DFT results

compound & space group & method & result \\
\hline
MnSnF6 & Fm-3m & r2SCAN+U & magnitude of the spin contribution to the manganese magnetic moment in the presence of SOC 4.27 μ_B \\
Zr$_{3}$Ru$_{2}$Pt & P4/mmm, No. 123 & r²SCAN & DOS at the Fermi level (SOC included) 0.65 per eV per atom; cohesive energy with SOC 6.46 eV/atom \\
RbCaGeBr5 & C2/c & r2SCAN+rVV10 & V/N 35 Å³/atom \\
Bi$_{5}$O$_{7}$F & P$\bar{1}$, No. 2 & r2SCAN+rVV10 & energy above hull (E$_{hull}$) 47 meV atom⁻¹; E$_{coh}$ per atom 4.03 eV/atom; density ρ 8.84 g cm⁻³; E$_{form}$ (SOC) -1.288 eV/atom \\